scalar-relativistic r2SCAN predicts that an isolated pair of neutral Os and Au atoms (lowest electronic state found, classical scattering by the repulsive part of the potential, Os striking Au at rest, by laboratory energy) (remark: not checked against measurements) has a nuclear stopping cross section (at 197 eV) of 545 eV Å², a nuclear stopping cross section (at 590 eV) of 1100 eV Å², a nuclear stopping cross section (at 1966 eV) of 2220 eV Å² and a nuclear stopping cross section (at 5897 eV) of 3910 eV Å².
transition-state theory on r2SCAN+rVV10 predicts that the reaction Ru(EtCp)(dmpd) → Ru(EtCp)* + dmpd* (Ru(EtCp)(dmpd) = (2,4-dimethylpentadienyl)(ethylcyclopentadienyl)ruthenium) at a full inhibitor layer of butanal (bound by butanal → C4H7O* + ½ H2; 5.6 per nm²) on clean TiN (100) facet (cell footprint 1.78 nm², gas pressure set to 10 Pa) (remark: not checked against measurements; a surface atom is drawn up, over an unknown barrier; from a constrained structure, not a true saddle; the final products' energy is unknown; the inhibitors move aside, over an unknown barrier; with estimated vibrations) has a log10 of the net rate per site in s⁻¹, ignoring competing reactions (150 °C) of -86.2, a log10 of the net rate per site in s⁻¹, ignoring competing reactions (250 °C) of -70.0 and a log10 of the net rate per site in s⁻¹, ignoring competing reactions (350 °C) of -59.0.
r2SCAN+rVV10 predicts that a freestanding (100)-oriented HfO2 thin film 6 cation layers thick, cut from the ferroelectric orthorhombic Pca2_1 phase (polar axis along c, 2 NH3 adsorbed on each surface per 25 Å² cell) (remark: not checked against measurements; it may have no barrier to the lower form; sensitive to the arrangement of H; only metastable) has a magnitude of the difference between its faces' vacuum levels of 0.00 eV and a change in ionisation energy from the bare film (from the bulk band edge, mean of both faces) of -3.31 eV.
PBEsol + a wind-force scattering model gives the vacancy-mediated Al self-diffusion jump in OsAl in Pm-3m, No. 221 (hop length 3 Å, hop vector (1, 0, 0) in units of the lattice vectors a, b, c) (remark: the same calculation in r2SCAN missed its lab check; its sign is often wrong in transition metals) an electron-wind coefficient K, the wind's effective charge times the resistivity (negative if pushed along the electron flow) (current along the jump) of 91 μΩ cm.
HSE06//r2SCAN+rVV10 predicts that the initially bare amorphous Al2O3 surface at an adsorbed HCl coverage of 9.9 nm⁻² (1.11 nm² supercell) (remark: a rebuilt layer, which a real surface needn't reach; one patch of a glass that a learned potential made) has a highest occupied level of the slab's upper half (relative to vacuum) of -8.96 eV and a lowest unoccupied level of the slab's upper half (relative to vacuum) of -3.15 eV.
B2GP-PLYP-D3(BJ)//ωB97X-D3(BJ) gives the gas-phase dissociative ionization e⁻ + MoFCl2 → MoCl2⁺ + F + 2 e⁻ (remark: not checked against measurements) a thermochemical threshold energy at 0 K of 13.78 eV.
HSE06 hybrid DFT gives Pd on Si's site in α-quartz SiO2 in P3221 (in its lowest form at each charge) (remark: the spin is unsure; the supercell may bias an open shell's anisotropy; not checked against measurements) a change in formation energy at a hydrostatic volume change of -1.5% (charge 0) of 15 meV, a change in formation energy at a hydrostatic volume change of +1.5% (charge 0) of -11 meV, a change in formation energy at -2% biaxial strain in the (001) plane (charge 0) of -65 meV, a change in formation energy at +2% biaxial strain in the (001) plane (charge 0) of 79 meV, a change in formation energy at -1% strain under uniaxial stress along [100] in the most favourable orientation (charge 0) of -41 meV and a change in formation energy at +1% strain under uniaxial stress along [100] in the most favourable orientation (charge 0) of -33 meV.
RPBE//rev-vdW-DF2 predicts that the loss of one I atom from adsorbed SiH2I2 to the Mo(111) surface, leaving SiH2I* and I* (remark: it probably has a faster way to split; no saddle, as the path falls straight to the products; a reactant or product has no intact minimum; further bonds break past the saddle) has an energy of the proposed path's top above the adsorbed reactant of 0.05 eV and an energy of the proposed path's top relative to the gas-phase reactant of -0.15 eV.
DD-PBE0 gives oxygen vacancy in amorphous InGaZnO4 (cooling rate 270 K/ps) (168-atom model no. 5, EF = E_CBM, chemical potential from ½O2) (remark: a learned potential made the glass; not checked against measurements) a formation energy at the most stable site (charge 0) of 2.11 eV.
ωB97X-D3(BJ) predicts that gaseous Rh(N2) (name: (dinitrogen)rhodium) has a harmonic wavenumber (mode 1 of 4 in ascending order) of 235 cm-1, a harmonic wavenumber (mode 2 of 4 in ascending order) of 237 cm-1, a harmonic wavenumber (mode 3 of 4 in ascending order) of 396 cm-1 and a harmonic wavenumber (mode 4 of 4 in ascending order) of 2379 cm-1.
HISS predicts that interstitial H near SiO2 on Si-strained Si0.75Ge0.25(001) (Si0.75Ge0.25 side of interface 2, 3.9 Å in, coordinated by 2 Si when charged +1 and by 1 Si when charged -1) (remark: one site in one model; shallow levels aren't counted) has a stable charge with the Fermi level at the VBM of Si0.75Ge0.25 of 1 e and a stable charge with the Fermi level at the CBM of Si0.75Ge0.25 of -1 e.
RPBE//rev-vdW-DF2 gives the reaction OBO* → BO* + O* on Ru(0001) an activation barrier from the adsorbed reactant of 1.17 eV.
RPBE ΔSCF on r2SCAN+rVV10 geometries predicts that a surface Cu atom (bonded to 9 Cu, and to 2 F of the adsorbate; 0.1 Å above the adsorbate-free surface's top heavy atom) beside reacted F2 (split into 2 × F (on Cu)) on bare Cu(111) slab (adsorbed at an areal density of 1.14/nm²) (remark: its lab check passed, but had no case like this; other products may be lower) has a core-level Cu 2p3/2 binding energy (from the Fermi level, calibrated to one measured line) of 932.17 eV and a core-level Cu 2p3/2 binding-energy shift (relative to the substrate's own line) of -0.64 eV.
HSE06 + transition-state theory with a kT/h prefactor predicts that a single oxygen vacancy near the interface between (100)-oriented orthorhombic Hf0.5Zr0.5O2 and the amorphous SiO2 beneath it (5.9 Å into the orthorhombic Hf0.5Zr0.5O2 from interface 1, total charge +1, reaction: H in the O vacancy → the vacancy + H on a nearby anion) (remark: one path at one site in one model; not checked against measurements) has a log10 of the zero-point-corrected forward rate per second (at 125 °C) of -22.9 and a log10 of the zero-point-corrected forward rate per second (at 400 °C) of -8.0.
HSE06 hybrid DFT gives wurtzite AlN with Hf on 6.25% of the cation sites and compensating vacancies on 2.08% of the cation sites (stress-free, one quasi-random Al44Hf3N48 cell) a static permittivity perpendicular to c (at fixed strain) of 8.21 and a static permittivity along c (at fixed strain) of 9.98.
rev-vdW-DF2 predicts that the Ag adatom defect in free-standing monolayer WSe2 (2H phase) has a most stable charge with Fermi level in mid gap of 0.00 e.
PBE0-D3(BJ) predicts that gaseous AlMe3(NHMe2) has a dipole moment of 4.81 D, a HOMO energy of -6.75 eV, a calculated HOMO-LUMO gap of 6.23 eV, a zero-point energy of 531.3 kJ/mol, a standard entropy at 298 K of 454 J/(mol K) and a harmonic wavenumber of the strongest infrared band of 727 cm-1.
DD-PBE0 on HSE06 geometries gives a pair made of substitutional F on the O site and substitutional Mg on the In site in bixbyite In2O3 (defect charge +1, S = 1/2, In position (6 × O, d_avg = 2.18 Å), ~C1 point symmetry) a net spin on all the F atoms of 0.00 electrons, a net spin on all the In atoms of -0.03 electrons, a net spin on all the Mg atoms of 0.00 electrons and a net spin on all the O atoms of 1.03 electrons.
rev-vdW-DF2 predicts that Os_Mo in free-standing monolayer 2H-MoSe2 (remark: not checked against measurements) has a formation energy when neutral (from hcp Os and bcc Mo) of 2.82 eV.
CCSD(T)//PBE0-D3(BJ) predicts that the gas-phase reaction Ti(OMe)4 + HF → TiF(OMe)3 + MeOH (remark: not checked against measurements) has a reaction enthalpy at 298 K of -39.6 kJ/mol.
r2SCAN meta-GGA predicts that fluorine at the coincidence-lattice interface of copper (111) with the (0001) face of β-phase Si3N4 (solute coverage 1 atom per 0.50 nm², 9:1 coincidence cell, 0° rotation, Si3N4 strained -0.3% and -0.3%) (remark: not checked against measurements; an idealized interface, with no sites tried inside the Si3N4; the conductor would break within itself first; the fracture surfaces are metastable) has a free-surface segregation energy from a substitutional site in bulk Cu (negative if bound) (solute on the Cu fracture surface) of -2.90 eV.
harmonic transition-state theory on optB88-vdW//rev-vdW-DF2 gives AlH2(CH3CH(CH3)O)* → AlH(CH3CH(CH3)O)* + H* on Al-terminated Al3Ti(110) (remark: the same calculation in rev-vdW-DF2 missed its lab check on barriers) a log10 of the forward rate constant in s⁻¹ (200 °C) of 9.6, a log10 of the forward rate constant in s⁻¹ (300 °C) of 10.3, a log10 of the forward rate constant in s⁻¹ (400 °C) of 10.8, a log10 of the backward rate constant in s⁻¹ (300 °C, per site at unit coverages) of 10.6 and a log10 of the reaction probability per collision from the gas (300 °C) of 0.0.
PBEsol + SOC + Landauer transport predicts that B at the Σ11 (113)[1-10] STGB in fcc Ir (interstitial site, solute coverage 2.72 atoms/nm²) (remark: the same calculation in r2SCAN missed its lab check on pure metals' clean boundaries; may not be converged) has a specific resistance added to the clean boundary's of 0.006 fΩ m², a specific resistance of 0.334 fΩ m², a mean electron reflection probability of 39.3 % and a Landauer conductance per area of 1.177 ×10¹⁵ S/m².
HSE06 on r2SCAN geometries gives a Zn atom (neighbours O at 1.96, 1.96, 2.11 and 2.28 Å; nearest metal Zn at 2.74 Å; 1.66 Å from the defect) at an O vacancy (charge +1; the missing O was bonded to 1 In, 1 Ga and 1 Zn; nearest metals Zn at 1.7 Å, Ga at 1.9 Å, In at 2.6 Å, Ga at 3.0 Å and Ga at 3.0 Å) in amorphous In-Ga-Zn oxide (In:Ga:Zn = 1:3:2) (remark: not checked against measurements; a learned potential made the glass; the isotropic part lacks core polarization; this form is never the stable one in HSE06) an isotropic ⁶⁷Zn hyperfine coupling of 146 MHz, a principal ⁶⁷Zn hyperfine value (smallest in size) of 139 MHz, a principal ⁶⁷Zn hyperfine value (middle in size) of 142 MHz and a principal ⁶⁷Zn hyperfine value (largest in size) of 157 MHz.